First-principles data

Calculations on Zn16AgY2 (R3m, rhombohedral) with r2SCAN meta-GGA yield a calculated electronic band gap of 0.00 eV.

Calculations on PdFe2MgO6 (R3, rhombohedral) with HSE06 hybrid DFT yield a calculated electronic band gap of 2.50 eV.

With HSE06 hybrid DFT, we obtain for Ga2Mg3Se6 (C2, monoclinic) a calculated electronic band gap of 2.51 eV.

With HSE06 hybrid DFT, we obtain for InScCs2F6 (Fm-3m, cubic) a calculated electronic band gap of 4.94 eV.

With HSE06 hybrid DFT, we obtain for BeZnO2 (I-42d, tetragonal) a calculated electronic band gap of 4.60 eV.

Calculations on TiZr3O8 (Fmm2, orthorhombic) (no spin) with HSE06 hybrid DFT yield a calculated electronic band gap of 5.19 eV.

Calculations on VLi4O4F (Cc, monoclinic) with HSE06 hybrid DFT yield a calculated electronic band gap of 5.73 eV.

Calculations on Al6Ge5 (R-3c, rhombohedral) with G0W0 with spin-orbit coupling yield a calculated electronic band gap of 0.81 eV.

With r2SCAN meta-GGA, we obtain for PbSc3S (Cmcm, orthorhombic) a calculated electronic band gap of 0.00 eV.

Calculations on bismuth sulfide (R-3m, rhombohedral) with HSE06 hybrid DFT yield a calculated electronic band gap of 1.34 eV. Measurements on Bi2S3 (orthorhombic, Pnma) find a band gap of 1.3 eV.

With r2SCAN meta-GGA, we obtain for HfScSb (I4/mmm, tetragonal) a calculated electronic band gap of 0.00 eV.

With r2SCANh, we obtain for Tl3AuO6 (P-1) a calculated electronic band gap of 0.45 eV.